* an isolated pair of neutral C and Cr atoms, lowest electronic state found, spin-unrestricted: scalar-relativistic MP2 (remark: unlike r2SCAN's) net number of unpaired electrons at 0.5 Å 0.00, net number of unpaired electrons at 0.6 Å 0.00, net number of unpaired electrons at 1.4 Å 0.00
* the reaction H2* → 2 H* on Mo(110) precovered with 5.3 Cl per nm², 1.12 nm² cell: harmonic transition-state theory on rev-vdW-DF2 (remark: this method missed its lab check on clean surfaces' barriers) log10 k_fwd (s⁻¹) at 200 °C 12.8, log10 k_fwd (s⁻¹) at 300 °C 12.8, log10 k_fwd (s⁻¹) at 400 °C 12.8, 300 °C reverse rate constant per site at unit coverages, log10(k/s⁻¹) 4.6, log10 of the reactive sticking probability at 300 °C, assuming no blocking by the layer -0.9
* SiO2/Si(001) (model 3), O atom (bonded to 2 Si at 1.62 to 1.64 Å with an angle of 132°; 3.4 Å from the defect's centre; 1.6 Å into the Si from the interface) at a Si dangling bond (backed by three Si, a model of the Pb1 centre) (charge 0; spin moment 1 μB; 1.1 Å into the Si from the interface) in a stack: PBEsol ΔSCF on HSE06 geometries (remark: atoms' shifts narrowly missed their lab check; one small model of the interface; the mean of any spin-split line) ΔEB(O 1s) relative to the same atom in the defect-free system -0.07 eV
* ZrN in Fm-3m, Mn on Zr's site: RPBE on r2SCAN geometries (remark: not checked against measurements) Mn impurity formation energy, referenced to bulk Mn and bulk Zr 2.90 eV
* SiF3-N(SiH3)2 + N(CH3)4⁺/OH⁻ reaction in water (Si–N cleavage, silicon nitride cluster model), associative reaction path, 1 M etchant as a preformed complex, 3 added explicit waters: r2SCAN-D4/SMD//B3LYP-D4 (remark: this method missed its lab check; the change with temperature is unreliable; ωB97M-V's Si-N barriers are far below those from measured etch rates) lg(k/s⁻¹) per bond from Eyring theory at 80 °C and c(preassociated etchant) = 1 mol/L 2.3
* free-standing slab model of the (011) surface of polar orthorhombic Pmn2_1 HfO2 containing 5 cation layers, +1.5% biaxially strained bare slab, indexed to a 3.4 × 5.1 × 3.8 Å cell: one-shot HSE06 on r2SCAN+rVV10 orbitals and geometries (remark: this method missed its lab check; the k-mesh can miss a band edge) ionization energy from the bulk VBM at the positive polar surface 8.39 eV, bulk-based ionization potential (IP) of the negative polar face 8.39 eV
* amorphous In-Ga-Zn-O (In:Ga:Zn = 3:1:1), O atom (neighbours Ga at 1.91 Å (which has 5 O), Zn at 1.98 Å (4 O), Zn at 2.06 Å (5 O), In at 2.08 Å (6 O); 3.38 Å from the defect) at an O vacancy (charge 0; the missing O was bonded to 2 In and 1 Zn; nearest metals In at 1.7 Å, Zn at 1.8 Å, In at 1.9 Å, In at 3.3 Å and Zn at 3.3 Å): LAK with a full core hole on r2SCAN geometries (remark: such values missed their lab check; a learned potential made the glass; it may ionize in a larger cell; includes a lasting rearrangement of the glass) O K-edge absorption onset shift relative to the same atom without the defect -0.09 eV, centre-of-gravity shift of the O K-edge absorption spectrum with respect to the same atom in the defect-free cell 0.30 eV
* CuAu-I ordered InGaAs2 in P-4m2, V_As–H_i pair, ordered alloy, lowest-energy configuration for each charge state: DD-r2SCAN (remark: not checked against measurements) V_rel (q = 0) -9.8 Å^3, biaxial strain coefficient of the formation energy, (001) plane, tensile strain positive, charge state q = 0 104 meV/%, lower limit over orientations of the formation energy vs. tensile strain slope, [100] uniaxial stress in the tetragonal setting, charge 0 -30 meV/%, max. dE_f/dε over orientations (uniaxial stress ∥ [100], tetragonal cell, tensile ε > 0, q = 0) 133 meV/%
* exchange reaction RhF6(g) + Si2H6(g) → RhHF5(g) + SiH3SiH2F(g): PW6B95-D3(BJ)//ωB97X-D3(BJ) (remark: not checked against measurements; a species has a lower, rearranged form) enthalpy change from reactants to products at 298 K -176.3 kJ/mol
* Sc2O3 (bixbyite), (111) surface, no adsorbates, reaction Sc* + Al(CH3)3(g) → [1 Al in Sc's place]* + Sc(CH3)3(g) at a top Sc atom (originally bonded to 5 O), cell area 1.67 nm²: rev-vdW-DF2//r2SCAN+rVV10 (remark: not checked against measurements) energy change of the conversion reaction 3.02 eV
* single titanium adatom on a bare TiC(100) surface, non-reacted adsorption configuration: RPBE (remark: the same calculation in r2SCAN+rVV10 missed its lab check) energy released on adsorbing a free atom from vacuum (positive if exothermic) 3.57 eV
* isolated Zn⁰–Ru⁰ atom pair, energy: CM frame, scattering: classical, potential: repulsive part, state: lowest found: scalar-relativistic Hartree-Fock (remark: not checked against measurements) diffusion cross section at 100 eV 4.21 Å², diffusion cross section at 300 eV 2.59 Å², diffusion cross section at 1000 eV 1.42 Å², diffusion cross section at 3000 eV 0.779 Å²
* indium-doped wurtzite GaN (50% of cation sites), no applied stress, one SQS realization with cell contents Ga24In24N48: PBEsol (remark: not checked against measurements; the gap is narrow, which makes responses unsure) electromechanical coupling coefficient k_t² 2.8 %
* germanium (Ge) in Fd-3m, stretched along [111] with all other stress components relaxed to a constant 8 GPa hydrostatic pressure, stress and strain in excess of their hydrostatic values: RPBE true tensile stress σ at ε = 1% 1.60 GPa, true tensile stress σ at ε = 2.5% 3.86 GPa, true tensile stress σ at ε = 5% 7.34 GPa, true tensile stress σ at ε = 7.5% 10.5 GPa, true tensile stress σ at ε = 10% 13.2 GPa, true tensile stress σ at ε = 12.5% 15.1 GPa
* wurtzite gallium(III) nitride in P6_3mc, point defect Ca_Ga, lowest-energy configuration for each charge state: HSE06 (remark: not checked against measurements) formation energy relative to the unstrained crystal at -1.5% hydrostatic volume strain, defect charge 0 213 meV, formation energy relative to the unstrained crystal at +1.5% hydrostatic volume strain, defect charge 0 -210 meV, strain-induced shift in formation energy under -2% in-plane biaxial strain on (001), charge state q = 0 458 meV, strain-induced shift in formation energy under +2% in-plane biaxial strain on (001), charge state q = 0 -500 meV, strain-induced shift in formation energy for the lowest-energy defect orientation, uniaxial stress along [100], -1% strain, q = 0 75 meV, strain-induced shift in formation energy for the lowest-energy defect orientation, uniaxial stress along [100], +1% strain, q = 0 -89 meV
* ruthenium metal (Ru) in P6_3/mmc, free-standing 0.94 nm thick (10-10) film, thickness 8 atomic layers, two Ru-terminated surfaces, each cut 0.78 Å above the underlying layer, T = 300 K, I ∥ [0001]: PBEsol + non-self-consistent spin-orbit coupling on rescaled r2SCAN geometries (remark: not checked against measurements; functionals differ widely on its moments) ballistic electrical conductance per unit width with a rigid -0.2 eV shift of the Fermi level 12.0 G₀/nm, ballistic electrical conductance per unit width with a rigid -0.1 eV shift of the Fermi level 12.9 G₀/nm, ballistic electrical conductance per unit width with a rigid +0.1 eV shift of the Fermi level 15.3 G₀/nm, ballistic electrical conductance per unit width with a rigid +0.2 eV shift of the Fermi level 15.6 G₀/nm
* Gd-doped polar orthorhombic ZrO2 (Pca2₁) with Gd on 6.25% of cation sites and charge-compensating vacancies on 1.56% of O sites, (111) film, +2% biaxial strain, Zr30Gd2O63 SQS cell, homogeneous polarization switching via the tetragonal phase: PBEsol (remark: not checked against measurements; the tetragonal structure is distorted) transition-state energy for polarization switching, relative to the initial polar state 16.9 meV per formula unit, ΔE(reversed − initial), same dopant site occupancy 7.7 meV per formula unit, ½ΔP on switching, c-axis component 42.8 μC/cm2
* the gas-phase dissociation HfCl(NMe2) → Hf(NMe2) + Cl: PBE0-D3(BJ)//ωB97X-D3(BJ) (remark: not checked against measurements; the spin-orbit correction may lower a closed shell slightly too much) 0 K bond dissociation energy 5.17 eV
* α-cristobalite SiO2(101) surface with 4.9 single silanol groups per nm², band of the antisymmetric C-H stretch of CH3 bonded to Si (2 modes per cell) at the reacting site after the step O-H* + SiMe2(NMe2)2 → O-SiMe(NMe2)2* + CH4, simulation cell of 1.6 nm²: r2SCAN+rVV10 (remark: such values missed their lab check in r2SCAN+rVV10; the product may have lower forms) lowest harmonic frequency in the band 3090 cm-1, harmonic wavenumber of the highest mode in the band 3099 cm-1
* amorphous In-Ga-Zn-O (In:Ga:Zn = 2:1:2), In atom (bonded to 6 O at 2.13 to 2.36 Å), defect-free, melt-quenched sample 2: HSE06 on r2SCAN geometries (remark: such values missed their lab check, which had only other elements; a learned potential made the glass) ¹¹⁵In quadrupolar coupling constant C_Q 160 MHz
* wurtzite zinc(II) oxide, point defect N_O, lowest-energy configuration for each charge state: r2SCAN (remark: not checked against measurements) V_rel (q = -1, EF = VBM) 0.1 Å^3, V_rel (q = -1, EF = CBM) -1.5 Å^3, strain derivative of the defect formation energy, dE_f/dε, for biaxial tension in the (001) plane, q = -1, EF at the VBM 11 meV/%, strain derivative of the defect formation energy under uniaxial tension along [100], charge state -1, Fermi level at the VBM 3 meV/%
* amorphous In-Ga-Zn-O (In:Ga:Zn = 5:1:6), O atom (bonded to 3 In and 1 Zn; 3.53 Å from the defect) at interstitial H (charge -1; as a hydroxyl; nearest metals In at 2.2 Å, Zn at 2.4 Å, Zn at 2.5 Å, In at 2.5 Å and In at 2.9 Å): r2SCAN (remark: not checked against measurements; a learned potential made the glass; metals trap two of the electrons, and in HSE06 such forms are almost never as stable as charge +1; includes a lasting rearrangement of the glass; without the cell's charged background, about 0.2 eV higher per unit of positive charge; with the core hole its sign may differ) O 1s BE shift (initial state only) vs. mean O BE of the defect-free film 0.10 eV, initial-state chemical shift of the O 1s XPS binding energy from the same atom's defect-free value -0.05 eV
* a-Ga2O3, Ga atom (neighbours O at 1.85, 1.88 and 1.89 Å; H at 2.06 Å; nearest metal Ga at 2.71 Å; 1.79 Å from the defect) with the most spin in its sphere at an O vacancy holding one H (charge 0; as H on metal; the missing O was bonded to 3 Ga; nearest metals Ga at 1.6 Å, Ga at 1.8 Å, Ga at 2.0 Å, Ga at 3.2 Å and Ga at 3.4 Å): LAK on r2SCAN geometries (remark: not checked against measurements; a learned potential made the glass; the isotropic part lacks core polarization; this form is never the stable one in HSE06) a_iso for ⁶⁹Ga 1255 MHz, smallest-magnitude principal component of the ⁶⁹Ga HFC tensor 1208 MHz, ⁶⁹Ga HFC tensor principal value of intermediate magnitude 1208 MHz, ⁶⁹Ga hyperfine tensor eigenvalue of greatest magnitude 1350 MHz
* aluminum-doped wurtzite Ga0.75Sc0.25N (33.3% of cation sites), zero stress, single Ga20Al16Sc12N48 SQS, monodomain state: HSE06 (remark: not checked against measurements) elastic stiffness C11 319 GPa, elastic stiffness C12 143 GPa, elastic stiffness C13 122 GPa, elastic stiffness C33 264 GPa, elastic stiffness C44 93 GPa
* Br atom transfer from adsorbed AlBr2 to the Al-terminated Al3Ti(110) surface, leaving AlBr*: optB88-vdW//rev-vdW-DF2 (remark: the same calculation in rev-vdW-DF2 missed its lab check) ETS − EIS, with the adsorbed reactant as initial state 0.32 eV
* Ir(111), with a quarter layer of O in fcc hollows (2×2), C atom (bonded to H, 2 C and Pt; one of 3 alike) of intact adsorbed Pt(MeCp)Me3, coverage 0.98 per nm²: RPBE ΔSCF on r2SCAN+rVV10 geometries (remark: its lab check passed, but had no case like this) C 1s binding energy (referenced to the Fermi level, calibrated to one measured line) 284.49 eV
* MoN/o-Hf0.5Zr0.5O2/MoN stack in short circuit ((111)-oriented Pca2_1 film, N-terminated (0001) electrodes), 6 cation planes thick, ordered alloy, NiAs-type MoN strained to fit the film, abrupt single-domain model, polarization counted from cubic fluorite, at the interface that the polarization points away from: r2SCAN+rVV10 (remark: not checked against measurements; the electrode is strained by up to 5.4%; an electrode reconstructed) N_contacts/A for O(film)–N(electrode) 4.4 per nm², length of the shortest contact between oxygen in the film and nitrogen in the electrode 1.33 angstrom, mean interfacial bond length between film O and electrode N 1.34 angstrom, N_contacts/A for Zr(film)–N(electrode) 4.4 per nm², length of the shortest contact between zirconium in the film and nitrogen in the electrode 2.42 angstrom, mean interfacial bond length between film Zr and electrode N 2.50 angstrom
* nitrogen vacancy near the interface of silicon (001) with Si3N4, 2.1 Å into the amorphous Si3N4 from interface 1, total charge +2, reaction: H in the N vacancy → the vacancy + H on a nearby anion: r2SCAN + transition-state theory with a kT/h prefactor (remark: one path at one site in one model; the products have a lower arrangement; not checked against measurements) log10 of the backward rate constant in s⁻¹, including ZPE correction, at 125 °C 5.8, log10 of the backward rate constant in s⁻¹, including ZPE correction, at 400 °C 8.9
* zircon (ZrSiO4), point defect La_Si: HSE06 (remark: less sure for a partly filled d or f shell; a charge may not be stable; the host's gap may be too narrow; not checked against measurements) (+3/+2) triple donor level above the valence band 0.63 eV, (+3/+2) triple donor level below the conduction band 5.82 eV, (+2/+1) double donor level above the valence band 0.68 eV, (+2/+1) double donor level below the conduction band 5.77 eV
* initially bare Ni(111), after adsorbing 6.4 S per nm², reaction H2S(g) → S(surface) + H2(g), 0.62 nm² cell: RPBE//r2SCAN+rVV10 (remark: r2SCAN+rVV10 missed its lab check; its electronic state is in doubt) cumulative average reaction energy up to this coverage, starting from zero -1.27 eV
* gaseous Sn(OMe)2, name: dimethoxotin: ωB97M-V//ωB97X-D3(BJ) cation relaxation energy (E_rearranged − E_neutral geometry) -1.03 eV, E(anion, optimized) − E(anion, neutral geometry) -0.28 eV
* Al,Sc-codoped t-HfO2 (P42/nmc) with 3.12% Al and 3.12% Sc on the cation sublattice and 1.56% of O sites vacant for charge compensation, no applied stress, one SQS realization with cell contents Hf30AlScO63: r2SCAN+rVV10 (remark: not checked against measurements; the tetragonal cell is distorted, and is tetragonal only on average) computed band gap Eg (counting any defect levels) 4.80 eV